Simulation summary

crystal & symmetry & system & theory & remark & result \\
\hline
orthorhombic (oIII, Pca2_1) HfO2 with 4.69% of its oxygen sites left vacant without charge compensation & - & Hf32O61 supercell, zero stress & PBEsol & not checked against measurements & direction-averaged clamped-strain static permittivity 22.8; mean high-frequency relative permittivity 5.83; clamped static relative permittivity along a (long axis) 20.8; κ along b (static, fixed strain) 25.0; static dielectric constant parallel to the polarization axis c at constant strain 22.4 \\
hydroxylated (-111) surface of monoclinic HfO2, bearing 2.3 terminal and 2.3 bridging OH groups per square nanometre & - & reaction O-H* + HfCp(NMe2)3 → O-Hf(C5H5)(NMe2)2* + HNMe2 (first ligand exchange), lateral cell area of 1.31 nm² & HSE06-D3(BJ)//r²SCAN+rVV10 & r2SCAN+rVV10 missed its lab check on barriers; a barrierless path may exist; a higher saddle may lie on the way; a lower path may exist; other bonds change too & E_a,rev (from adsorbed products) 1.14 eV \\
LaCu2Ge2 & I4/mmm & at the r2SCAN equilibrium geometry & r²SCAN + SOC + Boltzmann transport with a constant mean free path & the same calculation in r2SCAN missed its lab check & apparent carrier concentration from the magnitude of the mean Hall coefficient at 295 K 1.77 ×10²² cm⁻³; μ_H(295 K) per nm of mean free path 2.26 cm²/(V s) \\
the gas-phase dissociation ZrCl4(C2H4) → ZrCl4 + C2H4 & - & - & B2GP-PLYP-D3(BJ)//ωB97X-D3(BJ) & not checked against measurements & bond dissociation energy (BDE) at 0 K 0.24 eV \\
pristine Mo(110) & - & reaction OctPO3H2 → C8H18O3P* + H* (by O-H scission; OctPO3H2 = octylphosphonic acid), surface cell area 1.54 nm², p = 10 Pa & transition-state theory on rev-vdW-DF2//r²SCAN+rVV10 & this method missed its lab check on sticking probabilities; crowded by its periodic images & log10 of the rate constant from the adsorbed state in s⁻¹ at 250 °C 12.9; log10(k_rev/s⁻¹) at 250 °C -3.0; log10 of the reaction probability at 250 °C 0.0 \\
gaseous GaH2(SMe) & - & name: dihydrido(methanethiolato)gallium & binary-encounter-Bethe (BEB) theory on Hartree-Fock orbitals with an ωB97M-V threshold & not checked against measurements & peak total electron-impact ionisation cross-section 10.4 Å²; electron ionization (EI) cross-section peak energy 67 eV \\
am-Ga2O3 & - & O atom (bonded to 3 Ga at 1.86 to 1.97 Å), pristine structure from quench run 1 & HSE06 on r²SCAN geometries & such values missed their lab check; a learned potential made the glass & ¹⁷O QCC (C_Q) 3.99 MHz \\
gaseous Rh(hfac)(CO) & - & hfac: hexafluoroacetylacetonate & ωB97M-V//ωB97X-D3(BJ) & - & ΔE_ST (triplet minus singlet) 22.5 kJ/mol \\
gas-phase dissociative ionization e⁻ + Mo(iPrCp)H → MoH + iPrCp⁺ (rearranged) + 2 e⁻ & - & - & PBE0-D3(BJ)//ωB97X-D3(BJ) & not checked against measurements; a ground state's spin is unsure & thermodynamic threshold (T = 0 K) 9.93 eV \\
a-SiO2 with an OH site density of 4.1 sites/nm² & - & MoCl5 adsorbed on a full inhibitor layer of (3-aminopropyl)triethoxysilane (bound by APTES + H* → SiC7H18NO2* + C2H6O; 1.4 per nm²), less one molecule per cell,, slab cell with a surface area of 1.45 nm² & r²SCAN+rVV10 & not checked against measurements; one patch of a glass that a learned potential made; the slab has a lower form & energy change on adsorption of the intact molecule (negative if bound) -1.48 eV \\
adsorbed C6H6 on the (110) surface of tungsten & - & lateral cell area: 1.78 nm² & rev-vdW-DF2 & a forced packing, past saturation & work function at a coverage of 3.9 per nm² 3.48 eV; average Bader charge per adsorbate at a coverage of 3.9 nm⁻² -1.04 e \\
HfCl2⁺ → HfCl⁺ + Cl (gas phase) & - & - & ωB97M-V//ωB97X-D3(BJ) & not checked against measurements; spin-contaminated & dissociation energy D_0 4.58 eV \\